Simulation summary

With r2SCAN, we obtain for a Zn atom (bonded to 4 O; 3.86 Å from the defect) at an O vacancy with one H 2.8 Å away (charge -1; as H on metal; the missing O was bonded to 3 Ga; the metals nearest to the vacant site are Ga at 1.5 Å, Ga at 1.6 Å, Ga at 2.5 Å, Zn at 3.3 Å and Zn at 3.7 Å) in amorphous oxide of Ga and Zn in the atomic ratio 1:2 (remark: not checked against measurements; a learned potential made the glass; metals trap two of the electrons, and in HSE06 such forms are almost never as stable as charge +1; without the cell's charged background, about 0.2 eV higher per unit of positive charge; with the core hole its sign may differ) an initial-state Zn 1s core-level binding energy shift relative to the Zn average in the defect-free film of 0.04 eV and a Zn 1s binding energy shift in the initial-state approximation, relative to the same atom without the defect of -0.14 eV. With HSE06, we obtain for a complex of a Mg atom occupying a Si lattice site and a S atom occupying a C lattice site in 4H-silicon carbide [P63mc, #186] (4H polytype, charge +1, spin 1/2, on the quasi-cubic site of C and the quasi-cubic site of Si, about C1 symmetry, nucleus: Si with 4 C at 1.87 to 1.91 Å, 1.87 Å from the atom with the most spin) (remark: the isotropic part lacks core polarization) an A_iso(²⁹Si) of 25.3 MHz and a b(²⁹Si) (A∥ = a + 2b) of 0.37 MHz. With r2SCAN+rVV10, we obtain for antipolar orthorhombic (Pbca) HfO2 with Se on 1.56% of the anion sites (fully relaxed Hf32O63Se supercell) a crystal volume per cation-sublattice site of 33.28 Å^3. Calculations on an isolated Cr adatom on Cu(100) with r2SCAN+rVV10 yield a shortest adatom–Cu bond length at the global-minimum site of 2.57 Å, a height above the topmost atom of the clean surface at the most stable adsorption site of 1.85 Å, a q_Bader at the most stable adsorption site of 0.49 e and a magnitude of the adatom's Hirshfeld magnetic moment (spin only) at the lowest-energy site of 4.54 μ_B.